{"formula": "formation of rearranged Zn(OAc)⁻ and neutral OAc by DEA to gaseous Zn(OAc)2", "xc": "ωB97M-V//ωB97X-D3(BJ)", "remark": "not checked against measurements", "thermochemical onset at 0 K [eV]": 2.71}
{"formula": "gas-phase dissociative electron attachment e⁻ + SnMe(SiH3) → Sn(SiH3)⁻ + CH3", "xc": "r2SCAN-D4//ωB97X-D3(BJ)", "remark": "not checked against measurements", "thermochemical onset at 0 K [eV]": 0.37}
{"formula": "gas-phase dissociative electron attachment e⁻ + SnCpMe3 → SnCpMe2 + CH3⁻", "xc": "r2SCAN-D4//ωB97X-D3(BJ)", "remark": "not checked against measurements", "thermochemical onset at 0 K [eV]": 2.71}
{"formula": "I-loss channel forming AlI⁻ in DEA to gaseous AlI2", "xc": "B2GP-PLYP-D3(BJ)//ωB97X-D3(BJ)", "remark": "not checked against measurements", "thermochemical onset at 0 K [eV]": 1.28}
{"formula": "gas-phase dissociative attachment (e + BF2(NH2) → NH2⁻ + BF2)", "xc": "ωB97M-V//ωB97X-D3(BJ)", "remark": "not checked against measurements", "thermochemical onset at 0 K [eV]": 5.23}
{"formula": "gas-phase EI fragmentation AlCl3(AsH3) + e⁻ → [AlCl2(AsH3)]⁺ + Cl + 2e⁻", "xc": "CCSD(T)//ωB97X-D3(BJ)", "remark": "not checked against measurements", "thermochemical onset at 0 K [eV]": 11.46}
{"formula": "gas-phase EI fragmentation pathway CuF(OH) + e⁻ → Cu(OH) + F⁺ + 2e⁻", "xc": "B2GP-PLYP-D3(BJ)//ωB97X-D3(BJ)", "remark": "not checked against measurements; the double hybrid and the other functionals disagree", "thermochemical onset at 0 K [eV]": 20.57}
{"formula": "the gas-phase dissociative electron attachment e⁻ + TiClBr → TiBr + Cl⁻", "xc": "PBE0-D3(BJ)//ωB97X-D3(BJ)", "remark": "not checked against measurements", "thermochemical onset at 0 K [eV]": 1.41}